Compound; Symmetry; System; Theory; Remark; Energy of formation [eV/atom]; observed
chromic anhydride; Ama2; -; PBE+D3(BJ); -; -1.6; formation enthalpy -590.4 kJ/mol, or -1.53 eV/atom
NiCoWFe; Cmme; -; DFT (LDA); -; -0.1; -
WSiGe; Pmmn; -; PET-OMat-S (machine-learned potential); -; -0.1; -
β-triniobium octabromide; -; -; DFT-PBE; doubtful: it includes the strain energy of another functional's geometry; -1.1; -
TaTiCN; R3m; -; DFT (LDA); doubtful: it includes the strain energy of another functional's geometry; -1.3; -
ZnMg2O3; C2/m; -; DFT-PBEsol; -; -2.3; -
tetragonal WSi2; I4/mmm; -; DFT-PBEsol; -; -0.4; formation enthalpy -91.8 kJ/mol
FeSc3Y3SbP; Pm; -; DFT-PBEsol; -; -0.7; -
SnTiHfSiO8; I-4m2; -; DFT (r2SCAN); -; -2.8; -
ordered NiGe0.5Si0.5; Pmc21; -; RPBE; doubtful: it includes the strain energy of another functional's geometry; -0.3; -
TiVMo2O8; P-1; -; r²SCAN+rVV10; doubtful: it includes the strain energy of another functional's geometry; -2.5; -
Al5As2PSb2; C2; -; DFT-PBE; -; -0.4; -
Ta4Nb2N3; C2/m; -; DFT-PBEsol; -; -1.1; -
Ge2SnSiO8; P1; -; revPBE+D3(BJ); doubtful: it includes the strain energy of another functional's geometry; -1.7; -
NbBiK2O6; Fm-3m; -; revTPSS; -; -1.7; -
AlGa2In3As3N3; P3m1; -; PET-MAD-S 1.6 (machine-learned potential); -; -0.2; -
ScBiSSeTe; -; sheet; DFT (LDA); -; -0.9; -
ZrHf2N4; Fd-3m; -; DFT-PBEsol; -; -1.8; -
Ga3Al3As3Bi2Sb; Cm; -; DFT (LDA); doubtful: it includes the strain energy of another functional's geometry; -0.2; -
CSi4; C2/m; -; DFT-PBE; -; 0.4; -
VLiCs2O4; Cmc21; -; DFT-PBE; doubtful: it includes the strain energy of another functional's geometry; -2.2; -
CuCoFe2; Pmmm; -; SevenNet-l3i5 (machine-learned potential); -; 0.0; -
ordered AlTe0.5Se0.5; R3m; -; PET-OMat-S+D3(BJ) (machine-learned potential); -; -0.4; -
CuSnO2; P4mm; -; r²SCAN+D3(BJ); doubtful: it includes the strain energy of another functional's geometry; -0.9; -
AgCaAs; P-62m; -; SevenNet-0 (machine-learned potential); -; -0.8; -
GaInSSe; R3m; two-dimensional crystal, 1L; PBE+D3(BJ); -; -0.5; -
ordered AlP0.8As0.2; R3m; -; DFT (r2SCAN); doubtful: it includes the strain energy of another functional's geometry; -0.7; -
TiSi2TaC4; P3m1; -; DFT-PBE; -; -0.1; -
NiPtTi2Si2; Pmc21; -; MACE-MPA-0 (machine-learned potential); -; -0.9; -
NiCo3Si2; Pm; -; MACE-MPA-0 (machine-learned potential); -; -0.5; -
HgZnCu4Si2Se8; C2; -; PET-OMAD-S (machine-learned potential); -; -0.3; -
Re2W2S4Te3Se; Pm; -; PBE+D3(BJ); -; -0.3; -